Simulation summary

pristine Pt(111), surface Pt atom (bonded to H and 9 Pt, and to Si of the adsorbate; 0.2 Å above the adsorbate-free surface's top heavy atom) beside reacted SiH(NMe2)3 (split into C6H18N3Si (on Pt) and H (on Pt)), adsorbed at a surface density of 0.94 × 10¹⁴ per cm² by r2SCAN+rVV10 (remark: other products may be lower) -> bond distance R(Pt–H) 1.87 Å, min. Pt-Pt bond distance 2.78 Å, Pt-Pt bond length (max) 2.93 Å, surface–adsorbate Pt–Si bond length 2.28 Å